Within r²SCAN, S trapped at a vacancy of Si in MoSi<sub>2</sub> (I4/mmm, No. 139) (S coordination: 5 Mo + 9 Si) is found to have a d<sub>min</sub>(S-Mo) of 2.53 Å, a d<sub>min</sub>(S-Si) of 2.61 Å and an off-center displacement of S from the vacancy at the nearest ideal Si site of 0.06 Å.